First-principles data

bond scission in Al(CH3)3* to give Al(CH3)2* and CH3* on Mo(321) with a pre-existing (CH3)3CN adlayer of density 3.0 nm⁻², 1.67 nm² surface supercell
functional: harmonic transition-state theory on r²SCAN+rVV10//rev-vdW-DF2
remark: the same calculation in rev-vdW-DF2 missed its lab check on clean surfaces' barriers; it may split as it lands; the layer has a lower arrangement that the search missed; the layer rearranges into a higher form than its reference, and a lower one may exist; the search may have missed a lower arrangement of the layer; may be too fast, as any rise to the separated fragments isn't counted
log10 of the forward rate constant in s⁻¹ (200 °C): 10.4
log10 of the forward rate constant in s⁻¹ (300 °C): 10.8
log10 of the forward rate constant in s⁻¹ (400 °C): 11.1

BH3* → BH2* + H* on Ru(0001) precovered with 11.8 O/nm², 1.02 nm² surface supercell
functional: harmonic transition-state theory on optB88-vdW//rev-vdW-DF2
remark: the same calculation in rev-vdW-DF2 missed its lab check on clean surfaces' barriers
log10 of the forward rate constant in s⁻¹ (200 °C): 11.9
log10 of the forward rate constant in s⁻¹ (300 °C): 12.1
log10 of the forward rate constant in s⁻¹ (400 °C): 12.3
log10 of the backward rate constant in s⁻¹ (300 °C, per site at unit coverages): 11.5